Simulation summary

Y₂V₂O₇ (C2/m, monoclinic) was studied in TASK, where its largest local magnetic moment (spin contribution) equals 1.107 Bohr magnetons.
Within r2SCAN+SOC, substitutional Y on the Sc site (Y_{Sc}) (next to 4 Ga, 3 Pd and 1 Rh) in Sc₄RhPdGa₂ (R3̄m, rhombohedral) (1 in 16) is found to have a D(E) averaged from about 0.4 eV below to about 0.4 eV above E_F of 0.574 states/eV per atom.
Within r2SCAN, a neutral La vacancy in Ba2La4As3N2 (I4/mmm) (33-atom cell) is found to have a maximum host-atom displacement of 0.685 Å.
Within TM, a neutral Se-on-B antisite in BPSe4 (I-4) (30-atom cell) (remark: doubtful) is found to have a net magnetic moment of the simulation cell (spin only) of 1 Bohr magnetons and a largest local magnetic moment (spin contribution) of 0.224 Bohr magnetons.
Within TM, TiNi₃Si₄ (Pmc2₁, orthorhombic) is found to have a D(E) averaged from about 0.4 eV below to about 0.4 eV above E_F of 0.433 states/eV per atom.
Within HSE06, ordered Sn₀.₈Ge₀.₂Te (100) (I4, tetragonal) (9.8 Å film) is found to have a theoretical bandgap energy of 1.11 eV.
Within HSE06, Na₂Li₂HfO₄ (001) (C2/m, monoclinic) (12.2 Å film) is found to have a VBM depth below vacuum of 5.14 eV.
Within HISS, Pd₃Al (P4/mbm, tetragonal) is found to have a D(E) averaged from about 0.4 eV below to about 0.4 eV above E_F of 0.264 states/eV per atom.
Within PBEsol, a slab model of the (112̄0) surface of Ru₂Co₂NiAl₅ (about 8 Å thick (on the ordered crystal's own axes), with Ga for the outermost Al) is found to have an average nearest-neighbor distance ⟨d_NN⟩ of 2.464 Å, a thickness d from the bottommost to the topmost atom of 6.519 Å and a nearest-neighbour separation between a substitutional atom and the host film of 2.444 Å.
Within vdW-DF-cx, CaMgSb₂ (100) (Pmmn, orthorhombic) (4.4 Å film) is found to have a theoretical direct band gap of 0.425 eV.
BaPt₂InSn (010) (P2₁/m, monoclinic) (9.3 Å film) was studied in r2SCAN, where its D(E) averaged from about 0.2 eV below to about 0.2 eV above E_F equals 0.497 states/eV per atom.
Within HSE06, HfPdSb (Pnma) is found to have a D(E) averaged from about 0.4 eV below to about 0.4 eV above E_F of 0.316 states/eV per atom.
Substitutional Pt on the Ga site (Pt_{Ga}) in Nb₂GaC MAX phase (1 in 8) was studied in r2SCAN, where its a-axis lattice constant equals 3.146 Å, its c lattice constant equals 13.54 Å, its average nearest-neighbor distance at the 12-coordinate dopant site equals 2.993 Å and its relative variation of the volume per atom equals 0.369 %.
Within PBEsol, substitutional I on the Br site (I_{Br}) in vacancy-ordered double perovskite Cs₂TeBr₆ (1 in 24) is found to have an energy of substitution of 0.37 eV.
A slab model of the (010) surface of Ta₃Al (about 10 Å thick (on the ordered crystal's own axes), with Ga for the outermost Al) was studied in r2SCAN, where its D(E) averaged from about 0.2 eV below to about 0.2 eV above E_F equals 0.722 states/eV per atom.
Within HISS+SOC, substitutional Ge on the Pb site (Ge_{Pb}) (3-fold site) in tetragonal Pb₃O₄ (1 in 12) is found to have a theoretical largest gap near E_F of 2.005 eV and a theoretical energy gap between occupied and unoccupied states of 2.005 eV. Experiment gives undoped Pb3O4 (red lead, P42/mbc) a band gap of 2.14 eV.
In₃NP₂ (110) (Cmc2₁, orthorhombic) (3.8 Å film) was studied in HISS, where its electron affinity equals 3.15 eV.
CsBi₂F₇ (100) (Cmmm, orthorhombic) (10.9 Å film) was studied in HSE06, where its electron affinity equals 2.45 eV.
Within r2SCAN, Zr₅TaAsN₅ (P1, triclinic) (middle pair) is found to have an a-axis lattice constant of 6.525 Å, a lattice constant b of 6.570 Å, a c lattice constant of 8.625 Å and a d_min(As–As) of 3.151 Å.
Sb substituting for S (site 3 of 3) in Ca6S5 (C2/m) (1 in 15) was studied in HSE06 (remark: doubtful: it includes the strain energy of another functional's geometry), where its energy of substitution equals 2.86 eV.
Zn₂SiF₈ (C2/m, monoclinic) was studied in r2SCAN+D3(BJ) (remark: doubtful), where its hole conductivity effective mass (directional harmonic mean) equals 2.478 m0.
Y₂O₂Cl₅ (Cmmm, orthorhombic) was studied in r2SCAN, where its mean atomic volume equals 26.5 Å^3/atom.
The (100) surface of Mg3Ru (I4/mmm) (8.2 Å film) was studied in HSE06, where its work function φ equals 3.45 eV.
A neutral S vacancy (V_{S}) (site 3 of 4) in ZrMoS₄ (P3̄m1, trigonal) (48-atom cell) was studied in rVV10, where its D(E) averaged from about 0.4 eV below to about 0.4 eV above E_F equals 0.327 states/eV per atom.
Within HSE06, substitutional Sc on the Zr site (Sc_{Zr}) in HfZrCu₂Sn₄ (P4mm, tetragonal) (1 in 4) is found to have a D(E) averaged from about 0.4 eV below to about 0.4 eV above E_F of 0.350 states/eV per atom.
Substitutional Ta on the Zr site (Ta_{Zr}) (site 2 of 3) in Zr₃W₃Al₂C₄ (P3m1, trigonal) (1 in 12) was studied in PBEsol, where its energy of substitution equals 0.22 eV.
Within PET-OMat-S+D3(BJ) (machine-learned potential), InGaAl3As3Sb2 (C222) is found to have a mean atomic volume of 26.4 Å^3/atom.
Within HSE06, CoGa₂Al₆ (001) (Immm, orthorhombic) (12.4 Å film) is found to have a theoretical bandgap energy of 0.00 eV.
Within HSE06, Pd₅Se (100) (C2/m, monoclinic) (11.5 Å film) is found to have a work function φ of 4.81 eV.
Ba₅Bi₂O₂ (010) (C2/m, monoclinic) (8.3 Å film) was studied in r2SCAN+D3(BJ)-ATM, where its surface energy σ equals 0.56 J/m².
MgYAu₄Zn₂ (112̄0) (R3̄m, rhombohedral) (9.0 Å film) was studied in MACE-MPA-0 (machine-learned potential), where its surface energy σ equals 0.80 J/m².
LiBC₄N₄ (P4̄3m, cubic) was studied in HSE06, where its theoretical largest gap near E_F equals 8.095 eV and its theoretical energy gap between occupied and unoccupied states equals 8.095 eV.